Simulation summary

compound, symmetry, system, method, remark, result
Hf2RuPdAs2, I-42d, -, HLE16, -, hole mass (harmonic mean over directions) 0.270 m_e
F6FeLi, "R-3, No. 148", -, HSE06, doubtful, hole mass (harmonic mean over directions) 8.874 m_e
N2NbTa, "Imm2, No. 44", "-3% biaxial strain in the (001) plane, other dimensions held", SCAN, -, hole mass (harmonic mean over directions) 0.728 m_e
Se2TeZn3, "P31m, No. 157", -, r2SCAN, -, hole mass (harmonic mean over directions) 0.303 m_e
BaSeSr3Te3, "Amm2, No. 38", -, LDA, -, hole mass (harmonic mean over directions) 0.353 m_e
Mg3O8Si2Sn, "C2/m, No. 12", "+2% biaxial strain in the (100) plane, other dimensions held", r2SCAN, -, "hole mass (harmonic mean over directions) 2.483 m_e; energy relative to the unstrained cell 7.629 meV/atom; mean in-plane stress, positive in tension 5.206 GPa"
SrO, Pm-3m, at 5 GPa, LDA, doubtful, hole mass (harmonic mean over directions) 0.745 m_e
CuO3Si, "Pmma, No. 51", "-2.4% biaxial strain in the (001) plane, other dimensions held", mBEEF, not the ground state; doubtful, hole mass (harmonic mean over directions) 2.018 m_e
BaCaO6Ti2, "Amm2, No. 38", +3% biaxial strain in the (010) plane, r2SCAN, -, "hole mass (harmonic mean over directions) 1.425 m_e; energy relative to the unstrained cell 18.64 meV/atom; mean in-plane stress, positive in tension 7.859 GPa"
BiSbSe3, "Cm, No. 8", -, PBEsol, doubtful, hole mass (harmonic mean over directions) 0.293 m_e
AgC6F5, "Cmcm, No. 63", +2.25% shear strain between [001] and [100], rev-vdW-DF2, -, hole mass (harmonic mean over directions) 0.972 m_e; energy relative to the unstrained cell 0.075 meV/atom; shear stress 0.077 GPa
N3ScW, "C2/m, No. 12", on the lattice of YWN3, r2SCAN, doubtful, hole mass (harmonic mean over directions) 1.263 m_e
Mg3Ga2O6, R3m, on the lattice of Mg3In2O6, LMBJ, doubtful, hole mass (harmonic mean over directions) 3.772 m_e
Cd2HgS2Te, Imm2, -, vdW-DF, doubtful, hole mass (harmonic mean over directions) 0.129 m_e
BaLu2O6Sr2, "I4/mmm, No. 139", on the lattice of BaSr2Sc2O6, HSE06, doubtful, hole mass (harmonic mean over directions) 1.437 m_e
Al4InPSb4, "I-4, No. 82", -, TASK, -, hole mass (harmonic mean over directions) 0.271 m_e
C18H14N2S4, "P21/c, No. 14", -1% biaxial strain in the (100) plane, rVV10, doubtful, hole mass (harmonic mean over directions) 3.631 m_e
C12H8AgN5O3, "C2, No. 5", at 1 GPa, r2SCAN+D3(BJ)-ATM, doubtful, hole mass (harmonic mean over directions) 3.972 m_e
F3PS, "Pmn21, No. 31", at 2 GPa, vdW-DF-cx, -, hole mass (harmonic mean over directions) 1.832 m_e
F6GaK2Li, "Fm-3m, No. 225", at 5 GPa, HSE06, doubtful, hole mass (harmonic mean over directions) 2.473 m_e
HLuOSe, "P21/m, No. 11", -, HSE12s, doubtful, hole mass (harmonic mean over directions) 0.723 m_e
Cd2MgTe6Zn3, "P3m1, No. 156", -, PBEsol, -, hole mass (harmonic mean over directions) 0.234 m_e
KCdCO3H, "P-6m2, No. 187", on the lattice of KCdCO3F, r2SCAN, -, hole mass (harmonic mean over directions) 1.445 m_e
C5Si4Sn, "P3m1, No. 156", -, HLE17, -, hole mass (harmonic mean over directions) 0.613 m_e